Simulation summary

Task: estimate the PBEsol on rescaled r2SCAN geometries result for a freestanding 0.72 nm thick membrane with (100) surface orientation, made of nickel silicide NiSi$_{2}$ (space group Fm-3m) (conduction along [001] at 300 K, 5 layers of atoms, each face ending in silicon) (remark: not checked against measurements).
Answer: width-normalized ballistic conductance at ΔE$_{F}$ = -0.2 eV 9.97 G₀/nm, width-normalized ballistic conductance at ΔE$_{F}$ = -0.1 eV 9.95 G₀/nm, width-normalized ballistic conductance at ΔE$_{F}$ = +0.1 eV 9.65 G₀/nm and width-normalized ballistic conductance at ΔE$_{F}$ = +0.2 eV 9.62 G₀/nm

Task: estimate the ωB97M-V//ωB97X-D3(BJ) result for the gas-phase dissociative ionization e⁻ + SnMe3(NSi2H6) → SnMe3⁺ + NSi2H6 + 2 e⁻ (remark: not checked against measurements).
Answer: thermochemical reaction threshold ΔE(0 K) 10.07 eV

Q: What does r2SCAN+rVV10//rev-vdW-DF2 give for solid Ba(C13H22N)2 (C13H22N has SMILES Cc1c(C)c(CCN(C)C)[c-](C)c1C) (molecular crystal, sp. gr. R-3c, Z(primitive) = 6) (remark: the same calculation in rev-vdW-DF2 missed its lab check on differences between like compounds)?
A: The energy of sublimation in the static-lattice approximation is 170.1 kJ mol⁻¹ and the ΔH$_{subl}$ at 298 K (est., static energy less 2RT) is 165.2 kJ mol⁻¹.

Task: estimate the r2SCAN result for an extra Cu atom in organosilicate low-k glass (SiCOH) with one methyl group bonded to each Si (charge +2 e, most stable site in each amorphous cell, cell-averaged) (remark: the glass is a bond-switching model).
Answer: Bader partial charge of copper 1.24 e and total magnetisation 1 Bohr magnetons

Q: What does r2SCAN+rVV10 give for RuO4 adsorbed on a full inhibitor layer of ethanol (bound by EtOH → C2H5O* + ½ H2; 5.7 per nm²), less one molecule per cell, on clean Ru(0001) surface (simulation cell cross-section 1.57 nm²) (remark: not checked against measurements; the adsorbed precursor is ionized, so this holds only at about one per cell)?
A: The molecular E$_{ads}$, negative for exothermic adsorption is -1.14 eV.

Task: estimate the harmonic transition-state theory on optB88-vdW//rev-vdW-DF2 result for the reaction NbCl5* → NbCl4* + Cl* on Si-terminated NbSi2(10-12) (remark: the same calculation in rev-vdW-DF2 missed its lab check on barriers; the surface itself rearranges; it probably has a faster way to split).
Answer: log10 k$_{f}$(200 °C) in s⁻¹ 10.5, log10 k$_{f}$(300 °C) in s⁻¹ 11.0, log10 k$_{f}$(400 °C) in s⁻¹ 11.3, base-10 logarithm of the per-site reverse rate constant in s⁻¹ at 300 °C and unit coverages 5.1 and log10 of the reactive sticking probability at 300 °C 0.0

Q: What does ωB97M-V/SMD//B3LYP-D4 give for the aqueous cleavage of the Si-H bond of Si(GeH3)2(SiH3)-H (a cluster model of SiGe) by water (3 further explicit waters, in pure water, associative path) (remark: this method missed its lab check)?
A: The electronic energy ΔE of the prereaction complex referenced to the free reactants is -24.9 kJ mol⁻¹, the electronic energy of the first saddle point (Si–O bond making with 2 H transfers) relative to the separated-reactant asymptote is 71.9 kJ mol⁻¹, the E$_{elec}$ rel. to isolated reactants (INT, adduct) is 70.7 kJ mol⁻¹, the electronic energy of the second transition state relative to the separated reactants (Si-H breaks and 2 H transfers) is 104.8 kJ/mol and the ΔE$_{el}$(separated reactants → product complex) is -43.9 kJ mol⁻¹.

Q: What does r2SCAN+rVV10 give for the etch step (*O)3Si(CH3) + H2O(g) → (*O)3Si(OH) + CH4(g) (H2O replacing CH3) on α-cristobalite SiO2(101) with 4.9 single silanols per nm² (1.63 nm² cell) (remark: charges from the smooth valence density)?
A: The net atomic charge of the reacting Si in the TS from Bader analysis is 3.19 e, the net atomic charge of the reacting C in the TS from Bader analysis is -0.61 e, the net atomic charge of the reacting O in the TS from Bader analysis is -1.44 e and the net atomic charge of the reacting H in the TS from Bader analysis is 0.54 e.

Q: What does PBEsol give for a 5-atom Co cluster on clean beta-phase Si$_{3}$N$_{4}$(0001) (unreacted adsorbed state) (remark: the same calculation in r2SCAN+rVV10 missed its lab check; an atom lies within the surface; the surface is metastable, as it has a lower form)?
A: The energy of the heaped or upright form less the flat-lying form is 0.18 eV.

Q: What does r2SCAN+rVV10 give for monoclinic (P21/c) ZrO2 with Ge on 9.38% of the cation sites (stress-free, one quasi-random Zr29Ge3O64 cell) (remark: not checked against measurements)?
A: The min(a$_{pc}$, b$_{pc}$, c$_{pc}$) is 5.112 Å, the pseudocubic lattice parameter b$_{pc}$, with a$_{pc}$ ≤ b$_{pc}$ ≤ c$_{pc}$ is 5.122 Å and the longest cell edge in the pseudocubic setting is 5.370 Å.

Task: estimate the ωB97M-V/SMD//B3LYP-D4 with 12 explicit outer waters and a learned potential's vibrations result for the aqueous conversion of [YF5(H2O)]²⁻ (octahedral, singlet) to [YF5(H2O)2]²⁻ (capped trigonal prismatic, singlet) (balancing H2O in the liquid state) (remark: not checked against measurements; unsure by about 10 kJ/mol).
Answer: Gibbs energy change under standard-state conditions at 25 °C 26.0 kJ mol⁻¹

Task: estimate the HSE06 on r2SCAN+rVV10 geometries result for O-deficient, Gd-doped monoclinic HfO$_{2}$ (P21/c), 12.5% of cation sites holding Gd and 3.12% of O sites empty for charge neutrality (epitaxially strained to the (001) plane of the polar phase at 0% biaxial strain, in its own lowest-energy orientation, single Hf$_{28}$Gd$_{4}$O$_{62}$ SQS) (remark: not checked against measurements; 4f levels left out).
Answer: calculated electronic band gap (counting any defect levels) 5.3 eV

Task: estimate the harmonic transition-state theory on rev-vdW-DF2 result for the reaction AlH2I* → AlHI* + H* on Al/Ir-terminated IrAl(110) (remark: this method missed its lab check on barriers).
Answer: log10 of the reactive sticking probability at 300 °C 0.0

Q: What does r2SCAN with half a core hole give for an O atom (neighbours Ga at 1.86 Å (which has 4 O), Ga at 1.88 Å (4 O), Zn at 1.95 Å (4 O); 2.39 Å from the defect) at an O vacancy (charge 0; the missing O was bonded to 2 In, 1 Ga and 1 Zn; nearest metals In at 1.8 Å, In at 1.9 Å, Ga at 2.2 Å, Zn at 2.5 Å and Ga at 3.6 Å) in amorphous indium gallium zinc oxide with an atomic ratio of In:Ga:Zn = 1:3:2 (1 eV line broadening, absolute energy scale set by the measured peak of ZnO) (remark: not checked against measurements; a learned potential made the glass)?
A: The O K-edge absorption cross section at the 1st of 3 peaks is 1.22 Mb, the X-ray absorption cross-section σ at the 2nd of 3 O K-edge peaks is 0.74 Mb and the absolute height of the 3rd of 3 oxygen K-edge absorption peaks is 0.59 Mb.

Task: estimate the ωB97M-V//ωB97X-D3(BJ) result for the gas-phase reaction PtOCl$_{2}$⁻ → PtOCl + Cl⁻ (remark: not checked against measurements; a ground state's spin is unsure; spin-contaminated).
Answer: energy of dissociation at 0 K 2.38 eV

Q: What does scalar-relativistic LDA give for a free pair of neutral manganese and selenium atoms (lowest state found, referenced to the free atoms) (remark: not checked against measurements)?
A: The interatomic potential at 2 Å is -4.084 eV.

Q: What does LC-ωPBE-D3(BJ)/SMD//B3LYP-D4 give for Hf–O bond cleavage in Hf(OH)$_{2}$F-OHf(OH)$_{3}$ (a cluster model of HfO$_{2}$) by HCl in aqueous solution (microsolvated by 3 additional H2O, c(preassociated etchant) = 1 mol/L, entering ligand first adds to the metal center) (remark: this method missed its lab check; the change with temperature is unreliable; the metal has fewer neighbors than in many solids, so may react far more easily than its film; the metal may hold too few waters; ωB97M-V's barriers on metals are below measured ones; forms with a further bridge, which can be much lower, were left out)?
A: The common logarithm of the transition-state theory (TST) rate per bond per second with 1 molar pre-associated etchant at 80 °C is 4.5.

Q: What does LDA give for yttrium-doped ZrO$_{2}$ in the polar Pca2_1 phase, Y on 6.25% of cation sites with compensating V_O on 1.56% of O sites ((111) film, -1% biaxial strain, Zr$_{30}$Y$_{2}$O$_{63}$ SQS cell, homogeneous polarization switching with polar and spacer layers interchanged) (remark: not checked against measurements)?
A: The ΔE$_{sw}$ (switching barrier) is 30.3 meV per formula unit, the energy difference between the reversed and initial states at fixed dopant positions is 19.2 meV per formula unit and the c-axis spontaneous polarization, half the polarization change on switching is 51.7 μC/cm2.

Task: estimate the RPBE ΔSCF on r2SCAN+rVV10 geometries result for a Ru atom (bonded to 4 O) of gaseous ruthenium tetroxide (RuO4) (free molecule) (remark: its lab check passed, but lacked some of these elements; its calibration, in a metal, may not carry over; functionals disagree widely; less sure for a transition metal in a compound).
Answer: Ru 3d5/2 CEBE (vs. vacuum, calibrated to one measured line) 294.88 eV

Task: estimate the HSE06 + transition-state theory with a kT/h prefactor result for a Ga dangling bond (backed by three N) near the interface of SiO2 on the polar faces of Al0.25Ga0.75N (0.6 Å into the Al0.25Ga0.75N from interface 1, the metal face, (0001), of Al0.25Ga0.75N against SiO2, total charge +1, reaction: Ga-H + H on an anion → bare Ga + H2) (remark: one path at one site in one model; the reactants have a lower arrangement; not checked against measurements).
Answer: log10 of the ZPE-corrected forward rate constant in s⁻¹ at 125 °C 9.5 and log10 of the ZPE-corrected forward rate constant in s⁻¹ at 400 °C 11.1

Task: estimate the B2GP-PLYP-D3(BJ)//ωB97X-D3(BJ) result for the gas-phase dissociative electron attachment e⁻ + GeOI → GeI⁻ + O (remark: not checked against measurements).
Answer: thermochemical reaction threshold ΔE(0 K) 2.63 eV

Task: estimate the HSE06 on r2SCAN geometries result for an O atom (bonded to 2 In and 1 Zn at 1.95 to 2.13 Å) in InGaZnO$_{4}$ in a low-density amorphous state at 5.24 g/cm³ (melt-quench model no. 8, without defects) (remark: such values missed their lab check; a learned potential made the glass).
Answer: C_Q(¹⁷O) 5.21 MHz

Task: estimate the ωB97M-V//ωB97X-D3(BJ) result for gaseous InMe(OSiMe3) (name: methyl(trimethylsiloxo)indium) (remark: not checked against measurements).
Answer: IP_vert 7.55 eV, adiabatic ionization energy 6.39 eV, EA_vert 1.49 eV, AEA 1.95 eV and anion VDE 2.29 eV

Q: What does r2SCAN-D4//ωB97X-D3(BJ) give for the gas-phase dissociative electron attachment e⁻ + MoO2Cl(NMe2) → MoO2Cl + NMe2⁻ (remark: not checked against measurements)?
A: The thermochemical reaction threshold ΔE(0 K) is 3.23 eV.

Q: What does PBE0-D3(BJ)/SMD//B3LYP-D4 give for the aqueous cleavage of the Ti-N bond of Ti(OH)3-NHTi(OH)3 (a cluster model of the oxidised surface of a nitride of Ti) by OH⁻ (3 further explicit waters, etchant at 1 mol/L, hydrolysis) (remark: this method missed its lab check; the metal has fewer neighbors than in many solids, so may react far more easily than its film; the metal may hold too few waters; ωB97M-V's barriers on metals are below measured ones; forms with a further bridge, which can be much lower, were left out)?
A: The maximum Gibbs energy rise from the reactants or any minimum to a later transition state at 25 °C is 9.2 kJ mol⁻¹ and the decadic logarithm of the Eyring–Polanyi rate per bond in s⁻¹ at 25 °C with etchant at 1 mol dm⁻³ is 11.2.

Task: estimate the r2SCAN result for CsCl-type RhAl(110) with 3.2 O/nm² at its interface with another CsCl-type RhAl(110) (lower layer first, close-packed rows parallel) (remark: an idealized interface).
Answer: Bader charge per area on the O (positive = electron loss) -5.2 e/nm²

Q: What does transition-state theory with Eckart tunneling on r2SCAN-D4//ωB97X-D3(BJ) give for the gas-phase reaction SiCl(CH3)3 + Si(OH)2(OSiH3)2 → Si(CH3)3(OSi(OH)(OSiH3)2) + HCl (second reactant: a molecular model of a geminal silanol; surface modeled: silica) (remark: not checked against measurements)?
A: The log10 of the high-pressure-limit rate constant (cm³ molecule⁻¹ s⁻¹) at 100 °C is -31.0, the log10 of the high-pressure-limit rate constant (cm³ molecule⁻¹ s⁻¹) at 200 °C is -28.0, the log10 of the high-pressure-limit rate constant (cm³ molecule⁻¹ s⁻¹) at 300 °C is -26.1 and the log10 of the high-pressure-limit rate constant (cm³ molecule⁻¹ s⁻¹) at 400 °C is -24.7.

Q: What does HSE06 on r2SCAN+rVV10 geometries give for W_Ti substitutional defect at the 180° DW on (100) in tetragonal PbTiO$_{3}$ (a and b fixed to the SrTiO$_{3}$ lattice, q = +2, defect site (0.5, 0.5, 0.5) in the paraelectric reference cell, 65 Å² of wall per defect, wall kept planar as it moves) (remark: not checked against measurements; uncorrected for its images' field, which can attract the wall; may not be converged with the cell's length)?
A: The energy barrier for the DW to step through the point defect, easy direction of motion is 0.496 eV, the ΔE‡ of the domain-wall step through the defect, harder direction is 0.497 eV, the overall DW propagation barrier across the defect site (easier direction) is 0.502 eV and the E$_{a}$ for domain-wall motion past the defect (overall, hard direction) is 0.504 eV.

Task: estimate the r2SCAN-D4//ωB97X-D3(BJ) result for gaseous Ir(C2H4)(CO) (name: carbonyl(ethylene)iridium) (remark: not checked against measurements).
Answer: IP_vert 8.03 eV, adiabatic ionization energy 7.68 eV, EA_vert 1.14 eV, AEA 1.77 eV and anion VDE 1.97 eV

Task: estimate the HISS result for self-trapped holes (a peroxide at charge +2) in amorphous Ga-Zn oxide (Ga:Zn = 5:1) (on atoms within a few Å of an O site at the top of the valence band, originally bonded to Ga at 1.83 Å, Ga at 1.84 Å, Zn at 2.01 Å) (remark: a learned potential made the glass; not checked against measurements, and a related check on crystals missed; a single hole may be bound too weakly; one site in one model; a lower form of another sort isn't counted).
Answer: effective U of the defect -2.28 eV

Task: estimate the r2SCAN + a Boltzmann size-effect model result for D022 HfAl$_{3}$ (D0_22 phase, single-crystalline, specularity parameter p = 0, average over crystal orientations) (remark: not checked against measurements; its bulk resistivity comes from a calculation that missed its lab check).
Answer: 295 K resistivity of a square nanowire, 5 nm × 5 nm cross-section 38.6 μΩ·cm, 295 K resistivity of a square nanowire, 10 nm × 10 nm cross-section 23.9 μΩ·cm, 295 K resistivity of a square nanowire, 20 nm × 20 nm cross-section 16.4 μΩ·cm and 295 K resistivity of a square nanowire, 50 nm × 50 nm cross-section 12.0 μΩ·cm

Task: estimate the r2SCAN result for an In atom (neighbours O at 2.00, 2.04, 2.23 and 2.39 Å; H at 1.81 Å; nearest metal Ga at 3.26 Å; 1.63 Å from the defect) at an O vacancy holding one H (charge -1; as H on metal; the missing O was bonded to 3 In; nearest metals In at 1.6 Å, In at 2.1 Å, Ga at 3.1 Å, In at 3.5 Å and In at 3.6 Å) in a-InGaO (In:Ga = 1:1) (remark: such values missed their lab check, which had only other elements; a learned potential made the glass; it may ionize in a larger cell; metals trap two of the electrons, and in HSE06 such forms are almost never as stable as charge +1).
Answer: indium-115 quadrupolar coupling C_Q 340 MHz and quadrupolar asymmetry 0.71